DFT results

single Ti atom adsorbed on monolayer 1T-HfS$_{2}$ by r2SCAN+rVV10 (remark: this method missed its lab check on barriers; may depend on the cell and k-mesh) → minimum activation energy for surface diffusion by hopping 1.045 eV
inward diffusion of O at the Si-terminated MnP-type RhSi(011) surface, axes b < a < c, 1.3 O atoms/nm², from its most stable site on the surface to that up to 2.15 Å deep by BEEF-vdW + harmonic transition-state theory on rescaled rev-vdW-DF2 geometries and vibrations (remark: not checked against measurements) → log₁₀[k(200 °C)/s⁻¹] -15.9, log₁₀[k(300 °C)/s⁻¹] -10.9, log₁₀[k(400 °C)/s⁻¹] -7.4